First-principles data

formula	symmetry	system	theory	net spin on the atom (in its Voronoi cell) [electrons]
monoclinic hafnium oxide	#14	yttrium–carbon defect pair (Y_Hf–C_O), charge 0, spin 1/2, on the O site with 3 Hf at a mean 2.08 Å, about C1 symmetry, nucleus: Y with 6 O at 2.16 to 2.35 Å and 1 C at 2.83 Å, part of the defect, 2.83 Å from the atom with the most spin	DD-PBE0 on HSE06 geometries	0.002